With HSE12, we obtain for Co8MoNb2W in P3m1 (remark: doubtful: a missing or small moment may come from starting with too little spin, or none) a DOS within ~0.4 eV of EF of 0.629 states/eV per atom.

With SevenNet-0 (machine-learned potential), we obtain for Ag2F6U in P-62m a mean atomic volume of 15 Å3/atom.

Calculations on C2InOTi4 in P-6m2 with OFR2 yield a mean atomic volume of 12 Å3/atom.

Calculations on Ca3O6Se in R-3 with WC yield an E_form of -2.3 eV/atom.

Calculations on C6H6N2O2Te in P-1 (-2% biaxial strain in the (001) plane) with DD-r2SCANH yield a calculated Eg of 4.1 eV.

Calculations on O4TiV in P-42_1m with HSE06 yield a largest local spin magnetic moment μ_spin of 0.981 μB.

With rev-vdW-DF2, we obtain for CoI3In in C2/m a magnetic moment of 0.6 μB/atom.

Calculations on KLiWO4 (lithium potassium tungstate) in I-4 with HSE03 yield a calculated Eg of 6.2 eV.